DFT results

According to Boltzmann equation in the hybrid HSE06, double perovskite Ba2NiMoO6 [Fm-3m] (temperature: 300) has an average phonon broadening relative to mode frequency at 300 K from the BTE with the HSE06 hybrid functional of 1.63 % and a coherence fraction κ_C/κ_L at 300 K (HSE06, BTE) of 5.06 %.
According to Boltzmann equation in the hybrid HSE06, Li2WO4 [Fd-3m] has an average phonon broadening relative to mode frequency at 300 K from the BTE with the HSE06 hybrid functional of 11.59 %.